At the HSE06 level, BaZnCu (P-6m2) shows a formation energy from the elements of -0.10 eV/atom.
According to r2SCAN, Y4LaAl5 (P4/mmm) has a ρ of 4.314 g/cm^3, a ⟨d_NN⟩ of 3.136 Å, a unit cell dimension a of 3.646 Å, a c of 18.23 Å and a mean La-site bond distance (CN = 8) of 3.301 Å.
According to PBEsol, beta-WSi2 (ε_[11-20] = +0.8%, uniaxial) has an E_strain of 1.031 meV atom⁻¹ and a uniaxial stress (+ tensile, − compressive) of 3.088 GPa.
According to PBEsol0, Al3PAs2 (I-4m2) ((110) biaxial strain, ε_∥ = +1.6%, ε_⊥ = 0) has a calculated energy gap of 2.72 eV.
At the MACE-MPA-0 (machine-learned potential) level, Nb6CN2 (P-31m) shows a Debye temperature from elastic constants of 428.7 K.
At the WC level, LiScAlBiO6 (R3) shows a hole eff. mass (directional harmonic avg.) of 3.643 m_0 and a mixing energy relative to LiSc2BiO6 and LiAl2BiO6 in the R3 structure of 17.17 meV atom⁻¹.
At the LDA level, I (P2/c) (biaxial ε_∥ = -2%, (001) plane) shows a lowest optical phonon frequency at Γ (imaginary shown as negative) of 34.12 cm-1.
At the r2SCAN level, Sr2AgAuO4 (C2/m) shows a ρ of 7.223 g/cm^3, a ⟨d_NN⟩ of 2.156 Å, a unit cell dimension a of 7.072 Å, a unit cell dimension b of 9.836 Å, a c of 3.597 Å and a conventional-cell β of 90.76 °.
According to r2SCAN, La2Ni2GeSi (P-6m2) has a lowest optical phonon frequency at Γ (imaginary shown as negative) of 74.63 cm-1.
According to GAM, ordered In0.6Al0.4P0.4Sb0.6 (R3m) (biaxial ε_∥ = +1.5%, (0001) plane) has an E_strain of 3.926 meV atom⁻¹ and a ⟨σ_∥⟩ (tension positive) of 1.395 GPa.
According to r2SCAN+rVV10, GeSi6C (P3m1) ((0001) biaxial strain, ε_∥ = +1.5%, ε_⊥ = 0) has a calculated energy gap of 0.00 eV.
At the BEEF-vdW level, SrCaZnBi2 (Cmc21) shows an average volume per atom of 32.9 Å^3/atom.
According to r2SCAN, In2Al3P4Sb (Cm) has a unit cell dimension a of 13.44 Å, a unit cell dimension b of 4.091 Å, a c of 9.990 Å, a ρ of 3.846 g/cm^3, a ⟨d_NN⟩ of 2.433 Å and a conventional-cell β of 119.0 °.
At the r2SCAN+SOC level, WAlS4 (C2/m) shows an average volume per atom of 19.0 Å^3/atom.
According to PET-MAD-S 1.6 (machine-learned potential), ordered In0.8Al0.2As (Imm2) (remark: without LO-TO splitting) has a highest phonon wavenumber at q = 0 (without LO–TO splitting) of 340 cm-1.
According to r2SCAN+D3(BJ), ZrSn2S6 (R-3) (on the lattice of ZrSn2Se6) has a lowest optical phonon frequency at Γ (imaginary shown as negative) of -28.45 cm-1.